Simulation summary

* Co substituting for Si at the coincidence interface of B20 CoSi(001) with two sheets of graphene, area per antisite: 0.77 nm², matched surface cells: 4:15, rotation: 15°, graphene strain: 0.8% and -3%: rev-vdW-DF2 (remark: not checked against measurements; an idealized interface, with no sites tried inside the graphene; the interface was relaxed in a higher electronic state) min E_seg vs. substitutional solute in bulk CoSi (E_seg < 0: segregation favored) -0.16 eV